Calculated properties

Mg1 O2 Pb1 [P4/nmm], (100) slab, 8.0 Å slab; HSE06@PBE; electron affinity 2.87 eV
Mn3 Sn2 Ta3 [P-6m2]; PBEsol; calculated band gap 0.00 eV
Al2BP3 [I-4m2], neutral P interstitial, 30-atom cell; HSE06; calculated largest gap near EF 0.590 eV; calculated ε(lowest unoccupied) − ε(highest occupied) 0.590 eV; net spin magnetic moment per cell 0.999 μ_B; largest local magnetic moment (spin contribution) 0.243 μ_B
Bi2 Cl1 Lu1 O4 [P4/mmm], titanium-on-bismuth substitution (TiBi), 25% Ti doping; PBE; net spin magnetic moment per cell 1 μ_B; largest local magnetic moment (spin contribution) 0.499 μ_B
zinc-blende BP [F-43m], (110) surface, 12.8 Å film; PBEsol; ionisation energy 5.51 eV
PdNi [R-3m], neutral Ni-on-Pd antisite, 32-atom cell, Ni-rich; PET-OMat-S (machine-learned potential); formation enthalpy 0.13 eV
alpha2-Ti3Al, neutral vacant aluminum site (VAl), cell size N_atoms = 24; LDA; calculated ε(lowest unoccupied) − ε(highest occupied) 0.000 eV
ScAlO3 [R3c], (11-20) surface, 10.2 Å film; PBE; surface energy per unit area 1.42 J/m^2